Relaxed structures from a DFT study of HCHO adsorbed on Ir(100)

They can include metastable forms and reference structures, such as a clean host or a free molecule. Learned potentials proposed many of the starting structures, and made any amorphous part.

A slab (CH2Ir80O), relaxed in rev-vdW-DF2 with the first 48 atoms held:
84
Lattice="10.9144 0 0 0 10.9144 0 0 0 22.5" pbc="T T F"
Ir 0 0 6
Ir 2.729 0 6
Ir 5.457 0 6
Ir 8.186 0 6
Ir 0 2.729 6
Ir 2.729 2.729 6
Ir 5.457 2.729 6
Ir 8.186 2.729 6
Ir 0 5.457 6
Ir 2.729 5.457 6
Ir 5.457 5.457 6
Ir 8.186 5.457 6
Ir 0 8.186 6
Ir 2.729 8.186 6
Ir 5.457 8.186 6
Ir 8.186 8.186 6
Ir 1.364 1.364 7.929
Ir 4.093 1.364 7.929
Ir 6.822 1.364 7.929
Ir 9.55 1.364 7.929
Ir 1.364 4.093 7.929
Ir 4.093 4.093 7.929
Ir 6.822 4.093 7.929
Ir 9.55 4.093 7.929
Ir 1.364 6.822 7.929
Ir 4.093 6.822 7.929
Ir 6.822 6.822 7.929
Ir 9.55 6.822 7.929
Ir 1.364 9.55 7.929
Ir 4.093 9.55 7.929
Ir 6.822 9.55 7.929
Ir 9.55 9.55 7.929
Ir 0 0 9.859
Ir 2.729 0 9.859
Ir 5.457 0 9.859
Ir 8.186 0 9.859
Ir 0 2.729 9.859
Ir 2.729 2.729 9.859
Ir 5.457 2.729 9.859
Ir 8.186 2.729 9.859
Ir 0 5.457 9.859
Ir 2.729 5.457 9.859
Ir 5.457 5.457 9.859
Ir 8.186 5.457 9.859
Ir 0 8.186 9.859
Ir 2.729 8.186 9.859
Ir 5.457 8.186 9.859
Ir 8.186 8.186 9.859
Ir 1.371 1.358 11.811
Ir 4.095 1.365 11.82
Ir 6.837 1.38 11.83
Ir 9.562 1.364 11.824
Ir 1.361 4.09 11.814
Ir 4.09 4.088 11.816
Ir 6.82 4.096 11.817
Ir 9.545 4.099 11.821
Ir 1.35 6.806 11.833
Ir 4.09 6.824 11.81
Ir 6.832 6.809 11.832
Ir 9.549 6.828 11.821
Ir 1.366 9.546 11.81
Ir 4.093 9.55 11.816
Ir 6.818 9.551 11.808
Ir 9.551 9.553 11.813
Ir 2.715 2.723 13.637
Ir 5.44 2.726 13.638
Ir 2.746 5.457 13.636
Ir 5.441 5.459 13.636
Ir 0.002 8.201 13.637
Ir 2.729 8.189 13.637
Ir 5.455 8.189 13.638
Ir 8.184 8.197 13.635
Ir 0.007 10.911 13.638
Ir 2.727 10.912 13.637
Ir 5.455 10.909 13.638
Ir 8.185 10.892 13.635
Ir 8.132 2.681 13.72
Ir 10.905 2.74 13.704
Ir 0.067 5.479 13.696
Ir 8.128 5.485 13.694
C 9.663 3.496 15.21
O 9.556 4.905 15.188
H 8.503 3.031 15.42
H 10.072 3.163 16.183

A slab (CH2Ir80O), relaxed in rev-vdW-DF2 with the first 48 atoms held:
84
Lattice="10.9144 0 0 0 10.9144 0 0 0 22.5" pbc="T T F"
Ir 0 0 6
Ir 2.729 0 6
Ir 5.457 0 6
Ir 8.186 0 6
Ir 0 2.729 6
Ir 2.729 2.729 6
Ir 5.457 2.729 6
Ir 8.186 2.729 6
Ir 0 5.457 6
Ir 2.729 5.457 6
Ir 5.457 5.457 6
Ir 8.186 5.457 6
Ir 0 8.186 6
Ir 2.729 8.186 6
Ir 5.457 8.186 6
Ir 8.186 8.186 6
Ir 1.364 1.364 7.929
Ir 4.093 1.364 7.929
Ir 6.822 1.364 7.929
Ir 9.55 1.364 7.929
Ir 1.364 4.093 7.929
Ir 4.093 4.093 7.929
Ir 6.822 4.093 7.929
Ir 9.55 4.093 7.929
Ir 1.364 6.822 7.929
Ir 4.093 6.822 7.929
Ir 6.822 6.822 7.929
Ir 9.55 6.822 7.929
Ir 1.364 9.55 7.929
Ir 4.093 9.55 7.929
Ir 6.822 9.55 7.929
Ir 9.55 9.55 7.929
Ir 0 0 9.859
Ir 2.729 0 9.859
Ir 5.457 0 9.859
Ir 8.186 0 9.859
Ir 0 2.729 9.859
Ir 2.729 2.729 9.859
Ir 5.457 2.729 9.859
Ir 8.186 2.729 9.859
Ir 0 5.457 9.859
Ir 2.729 5.457 9.859
Ir 5.457 5.457 9.859
Ir 8.186 5.457 9.859
Ir 0 8.186 9.859
Ir 2.729 8.186 9.859
Ir 5.457 8.186 9.859
Ir 8.186 8.186 9.859
Ir 1.347 1.381 11.848
Ir 4.089 1.357 11.807
Ir 6.826 1.357 11.807
Ir 9.568 1.381 11.848
Ir 1.366 4.093 11.831
Ir 4.094 4.095 11.807
Ir 6.82 4.095 11.807
Ir 9.549 4.093 11.831
Ir 1.363 6.82 11.828
Ir 4.094 6.827 11.812
Ir 6.821 6.827 11.812
Ir 9.552 6.821 11.827
Ir 4.095 9.549 11.816
Ir 6.819 9.549 11.816
Ir 1.365 9.552 11.817
Ir 9.549 9.552 11.817
Ir 5.457 0.004 13.636
Ir 2.77 2.726 13.635
Ir 5.457 2.727 13.629
Ir 8.145 2.726 13.635
Ir 2.75 5.461 13.632
Ir 5.457 5.459 13.633
Ir 8.165 5.461 13.632
Ir 0 8.191 13.643
Ir 2.732 8.187 13.638
Ir 5.457 8.184 13.638
Ir 8.183 8.187 13.638
Ir 0 10.887 13.649
Ir 2.733 10.912 13.639
Ir 8.181 10.912 13.639
Ir 0 2.725 13.733
Ir 0.001 5.451 13.697
O 0.001 3.296 15.622
C 0.001 4.675 15.671
H 0.917 5.057 16.161
H 9.999 5.056 16.161
